First-principles data

amorphous In₂O₃, In atom (bonded to 5 O at 2.03 to 2.21 Å), melt-quench model no. 7, without defects by DFT (r2SCAN) (remark: such values missed their lab check, which had only other elements; a learned potential made the glass) => ¹¹⁵In nuclear quadrupole coupling constant (C_Q) -194 MHz, η (EFG) 0.42
non-crystalline In-Ga oxide of metal composition In:Ga = 3:1, In atom (bonded to 5 O; 3.23 Å from the defect) at interstitial H (charge -1; as a hydroxyl; nearest metals In at 2.6 Å, In at 2.6 Å, In at 2.9 Å, In at 3.2 Å and In at 3.5 Å) by DFT (r2SCAN) (remark: such values missed their lab check, which had only other elements; a learned potential made the glass; metals trap two of the electrons, and in HSE06 such forms are almost never as stable as charge +1) => ¹¹⁵In nuclear quadrupole coupling constant (C_Q) 335 MHz, η (EFG) 0.19
non-crystalline In-Ga oxide of metal composition In:Ga = 2:1, In atom (bonded to 6 O; 3.12 Å from the defect) at interstitial H (charge +1; as a hydroxyl; nearest metals In at 2.5 Å, In at 2.7 Å, Ga at 2.7 Å, In at 2.7 Å and In at 2.9 Å) by LAK on r2SCAN geometries (remark: such values missed their lab check, which had only other elements; a learned potential made the glass) => ¹¹⁵In nuclear quadrupole coupling constant (C_Q) -186 MHz
amorphous 3:2:1 indium-gallium-zinc oxide, In atom (bonded to 6 O at 2.14 to 2.28 Å), melt-quench model no. 6, without defects by HSE06 on r2SCAN geometries (remark: such values missed their lab check, which had only other elements; a learned potential made the glass) => ¹¹⁵In nuclear quadrupole coupling constant (C_Q) 168 MHz
amorphous In-Zn oxide (In:Zn = 2:1), In atom (bonded to 5 O; 3.52 Å from the defect) at an O vacancy (charge 0; the missing O was bonded to 3 In; nearest metals In at 1.3 Å, In at 1.7 Å, In at 3.4 Å, Zn at 3.5 Å and In at 3.5 Å) by LAK on r2SCAN geometries (remark: such values missed their lab check, which had only other elements; a learned potential made the glass; the structure isn't a minimum in HSE06; it may ionize in a larger cell; includes a lasting rearrangement of the glass; the sign means little, as η is near 1) => ¹¹⁵In nuclear quadrupole coupling constant (C_Q) 126 MHz